First-principles data

* SrCa3Pt2 (Pmc21): DFT (r2SCAN) mean Bader charge (Sr) 1.23 e, mean Bader charge (Ca) 1.26 e, mean Bader charge (Pt) -2.50 e
* trigonal Cs2SF6 (P-3m1): DFT (r2SCAN) mean Bader charge (Cs) 0.94 e, mean Bader charge (S) 2.02 e, mean Bader charge (F) -0.65 e
* cubic TiCo2Cu (Fm-3m): DFT (r2SCAN) mean Bader charge (Ti) 1.35 e, mean Bader charge (Co) -0.50 e, mean Bader charge (Cu) -0.34 e
* tetragonal BaIn2Sn2 (I4/mmm): DFT (r2SCAN) mean Bader charge (Ba) 1.30 e, mean Bader charge (In) -0.03 e, mean Bader charge (Sn) -0.62 e